HSE gives a defect pair of Mg on the Hf site and C on the O site in m-hafnia (charge 0, spin 1, on the O site with 3 Hf at a mean 2.08 Å, about C1 symmetry, nucleus: Hf with 6 O at 2.09 to 2.18 Å and 1 C at 2.34 Å, 2.34 Å from the atom with the most spin) (remark: the ground state is unsure; the isotropic part lacks core polarization) a hafnium-177 hyperfine interaction tensor eigenvalue closest to zero of 46.5 MHz, an intermediate-magnitude principal value of the ¹⁷⁷Hf hyperfine tensor of 47.9 MHz and a ¹⁷⁷Hf HFC principal value Aii (greatest in magnitude) of 62.3 MHz.